trigonal Cd₃Se₂Te(112̄0) surface (#156), 8.8 Å slab by DFT (LDA) (remark: doubtful: it includes the strain energy of another functional's geometry) → specific surface energy 0.37 J m⁻²